Computed values

We ran rev-vdW-DF2 on Al₃Se₄ [C2/m] and found that its near-Fermi-level density of states (DOS, window half-width ≈ 0.4 eV) is 0.190 states/eV per atom.

We ran DFT (r2SCAN) on W substituting for Cu in 2H-YCuO2 [P63/mmc] (1 in 8) and found that its lattice parameter a is 3.553 angstrom, its unit-cell edge length c is 11.33 angstrom, its ⟨d⟩ from the doped site to its 2 NNs is 1.853 angstrom and its relative change in mean atomic volume is 1.108 %.

We ran r²SCAN+D3(BJ) on MgCuAs(112̄0) [P3m1] (film thickness 6.2 Å) and found that its ionisation energy is 4.79 eV.

When a Lu atom occupying a Ti lattice site (Lu_Ti) (8-fold site) in pentatitanium trisilicide [P6₃/mcm] (sublattice concentration 1/20) is calculated with PET-OMAD-S (machine-learned potential), the substitution energy is 1.69 eV.

We ran SevenNet-l3i5 (machine-learned potential) on a neutral Sb self-interstitial (Sbᵢ) in In₃Al₃P₄Sb₂ [P1] (48-atom supercell, elemental reference states) and found that its formation enthalpy is 2.26 eV.

When a neutral Sn vacancy in ZrRu2Sn [Fm-3m] (32-atom cell) is calculated with DFT (PBEsol), the near-Fermi-level density of states (DOS, window half-width ≈ 0.4 eV) is 0.650 states/eV per atom.

We ran LAK on a Ge atom occupying a Ga lattice site (Ge_Ga) (next to 1 In and 3 S) in a sheet of In₂Ga₂S₃Se (25% Ge-doped) (remark: doubtful) and found that its WF is 4.55 eV.

When a neutral Ag interstitial in Ag7Al [P-1] (24-atom cell, Ag-rich) is calculated with DFT (r2SCAN), the formation enthalpy is 2.20 eV.

We ran TM on the (100) surface of Ba2PtPd [P21/m] (11.4 Å film) (remark: doubtful: it includes the strain energy of another functional's geometry) and found that its E_surf is 0.71 J/m².

We ran WC on WPt5 [Cmmm] (remark: doubtful: it includes the strain energy of another functional's geometry) and found that its formation energy from the elements is -0.21 eV/atom.

We ran HSE06+D3(BJ) on a sheet of Pt2PdSe6 [P-31m] (2 layers) and found that its theoretical electronic band gap is 0.61 eV.

When Cd₂Mn₃O₈(110) [C2/m] (film thickness 15.1 Å) is calculated with HISS (remark: not the ground state), the magnetic moment is 0.69 μ_B/atom.

We ran DFT (PBEsol) on the neutral Cs vacancy (V_Cs) in cesium trifluorostannate [Pnma] (40-atom supercell, elemental reference states) and found that its formation enthalpy is 4.35 eV.

We ran DFT (PBEsol) on Pd₈AuIn₂(001) [C2/m] (film thickness 18.1 Å) and found that its WF is 4.55 eV.

We ran hybrid DFT (HSE06) on HfNiGe(100) [Pnma] (film thickness 9.7 Å) and found that its theoretical electronic band gap is 0.00 eV.

We ran v2-sregTM on PdPtSb₂(101̄0) [P3̄m1] (film thickness 10.7 Å) (remark: doubtful) and found that its near-Fermi-level density of states (DOS, window half-width ≈ 0.2 eV) is 0.529 states/eV per atom.

We ran HISS on Cr₂NiB₂(010) [Immm] (film thickness 10.8 Å) (remark: doubtful: it includes the strain energy of another functional's geometry) and found that its E_surf is 3.69 J/m².

When a (001) film of NbGaF₆ (film thickness ~13 Å, plane indexed on the ordered lattice) is calculated with MS1, the ionisation energy is 7.40 eV.

We ran DFT (PBEsol) on the neutral Ti vacancy (Vac_Ti) (site 4 of 4) in ZrTi₄VN₆ [P1] (calculated in a cell of 36 atoms) and found that its near-Fermi-level density of states (DOS, window half-width ≈ 0.4 eV) is 0.356 states/eV per atom.

We ran BEEF-vdW on Al substituting for Ge (site 5 of 8) in Sn3Ge8Si3 [Cm] (1 in 16) and found that its near-Fermi-level density of states (DOS, window half-width ≈ 0.4 eV) is 0.135 states/eV per atom.

When Ru₂CoAl₂(001) [I4/mmm] (film thickness 7.0 Å) is calculated with hybrid DFT (HSE06) (remark: doubtful: it includes the strain energy of another functional's geometry), the E_surf is 1.31 J/m².

We ran DFT (r2SCAN) on a Si atom occupying a Bi lattice site (Si_Bi) (3-fold site) in HP-bismuth sesquioxide (sublattice concentration 1/16) (remark: doubtful: the moment doesn't fit the electron count, so bands are partly filled on this k-mesh) and found that its net μ_spin per cell is 0.778 Bohr magnetons and its largest atomic spin magnetic moment is 0.036 Bohr magnetons.

We ran hybrid DFT (HSE06) on Au₂CuSn₃(112̄0) [P6₃22] (film thickness 7.4 Å) (remark: doubtful) and found that its near-Fermi-level density of states (DOS, window half-width ≈ 0.2 eV) is 0.482 states/eV per atom.

When LiLuS₂(001) [I4₁/amd] (film thickness 8.1 Å) is calculated with DFT (PBEsol), the E_vac − E_CBM is 3.39 eV.